ordered Cs₀.₅K₀.₅ZnSb₀.₇₅P₀.₂₅ in Cm, #8, ε_[001] = +2.4%, uniaxial | HSE06 | calculated VBM–CBM gap 0.62 eV
chalcopyrite AgGaSe2 in I-42d | HSE06 | calculated VBM–CBM gap 1.42 eV [measured: band gap = 1.83 eV (chalcopyrite, 300 K)]
C₅H₁₂N₂S in P2₁/c, #14 | MS0 | calculated VBM–CBM gap 4.40 eV
NbIrSi in P-62m, #189 | r2SCAN | calculated VBM–CBM gap 0.00 eV
Mg₂Cd₅Te₇ in R3m, #160 | HSE12s | calculated VBM–CBM gap 1.90 eV
Ge3Si4C3 in Cm, at 8 GPa | HSE06 | calculated VBM–CBM gap 0.00 eV
Na₂TlPTe₄ in I-42m, #121 | DSH | calculated VBM–CBM gap 1.61 eV
Sb₂Te₃ in R-3m, #166, keeping the Pt₂Te₃ lattice | r²SCAN-L | calculated VBM–CBM gap 0.00 eV [measured: unstrained Sb2Te3 (rhombohedral, R-3m): band gap = 0.3 eV]